First-principles data

ordered Ba₀.₂₅Sr₀.₂₅Ca₀.₅NiSi (I4mm, no. 107) by DFT (r2SCAN) => electronic density of states near the Fermi level (within about 0.4 eV) 0.650 states/eV per atom, highest Γ-point phonon frequency of the simulation cell 357.9 cm⁻¹, energy relative to the composition-weighted average of BaCaNi₂Si₂ and SrCaNi₂Si₂ in their P4mm forms -1.972 meV/atom
La2ZrTaGe2 (Immm) by PET-OMat-S (machine-learned potential) => Voigt–Reuss–Hill shear modulus 21.41 GPa, Hill-averaged Young's modulus 57.16 GPa, Hill-averaged Poisson ratio 0.335, aggregate compressional wave velocity V_P 3.329 km/s, transverse acoustic velocity v_T in polycrystalline form 1.657 km/s, θ_D from elastic constants 190.1 K
Ta₆NiPt₃ (Amm2, no. 38), (100)-plane biaxial strain: -1.5% by PET-OMat-S (machine-learned potential) => volume 17 Å3/atom
Hf₂ZrIr₆Pt₃ (C2/m, no. 12), (001)-plane biaxial strain: -0.75% by hybrid DFT (HSE06) => volume 15 Å3/atom
Cd₂HgSe₃ (Cc, no. 9) by DFT (r2SCAN) => volume 29 Å3/atom
Sn2SSeTe2 (P3m1) by rVV10 => a-axis lattice constant 4.080 Å, lattice constant c 11.88 Å, D_calc 5.853 g/cm³, average nearest-neighbor distance ⟨d_NN⟩ 2.868 Å
Y₂MoO₂ (I4/mmm, no. 139) by SCAN+rVV10 (remark: not the ground state) => net magnetization 0.8 μB/atom
InGa3SbAs3 (Pm) by GFN1-xTB (tight binding) => wavenumber of the lowest-lying optical phonon at the Brillouin zone centre (negative if imaginary) 19.83 cm⁻¹